First-principles data

Task: estimate the DFT (PBE) result for NaAgAs in P63/mmc (remark: doubtful).
Answer: density of states within about 0.2 eV of the Fermi level 0.453 states/eV per atom

Q: What does DFT (PBEsol) give for TaNbN2 in P4/mmm?
A: The density of states within about 0.2 eV of the Fermi level is 0.395 states/eV per atom and the mean Fermi velocity is 8.761 10⁵ m/s.

Q: What does DFT (PBE) give for C15 CaAl2 in Fd-3m?
A: The density of states within about 0.2 eV of the Fermi level is 0.471 states/eV per atom.

Task: estimate the LAK result for GeSi3C4 in Pmm2 (-3% biaxial strain in the (001) plane, other dimensions held).
Answer: density of states within about 0.2 eV of the Fermi level 0.185 states/eV per atom

Task: estimate the DFT (PBEsol) result for ScLuTi2O6 in P-3m1 (at 5 GPa).
Answer: density of states within about 0.2 eV of the Fermi level 0.437 states/eV per atom, spin polarisation near the Fermi level 46.45 % and largest spin moment on one atom 0.392 μB

Task: estimate the DFT (PBE) result for Pb2ZrRuO6 in P4/mmm.
Answer: density of states within about 0.2 eV of the Fermi level 0.297 states/eV per atom, spin polarisation near the Fermi level -53.16 % and largest spin moment on one atom 1.437 μB

Task: estimate the rSCAN result for indium in Fm-3m.
Answer: density of states within about 0.2 eV of the Fermi level 0.434 states/eV per atom and mean Fermi velocity 15.14 10⁵ m/s

Task: estimate the LAK result for TaNbN in Cm (+4.5% biaxial strain in the (001) plane).
Answer: density of states within about 0.2 eV of the Fermi level 0.361 states/eV per atom